Computed values

[HSE06] CuHg2GaS4 [I-42m, #121]: E_f = -0.47 eV/atom
[r²SCAN+D4] Bi(HSeO3)(SeO3) [Cc]: E_f = -1.03 eV/atom
[HSE06] Ti(CO3)2 [Pa-3, #205]: E_f = -1.93 eV/atom
[r2SCAN] NiCoS4 [P21/c]: E_f = -0.44 eV/atom
[r²SCAN+rVV10] SrSe [F-43m, #216]: E_f = -2.01 eV/atom; vs experiment: SrSe (Fm-3m): formation enthalpy -1.999 eV/atom (298 K)
[r2SCAN] Ca2GaSn [Amm2, #38]: E_f = -0.69 eV/atom
[r2SCAN] KSrNb2O6F [Immm, #71]: E_f = -3.12 eV/atom
[r2SCAN] AuPb [P6_3/mmc, #194]: E_f = -0.11 eV/atom
[HSE06+D3] (CH3NH3)2HgI4 [Cmce, #64]: E_f = -0.35 eV/atom
[HSE06] Ba4Zr3TiO12 [P4/mmm, #123]: E_f = -3.36 eV/atom
[r2SCAN] Dy2Ni12As7 [P-6, #174]: E_f = -0.56 eV/atom
[r²SCAN+rVV10] Ca2MnS3 [Pnma]: E_f = -1.94 eV/atom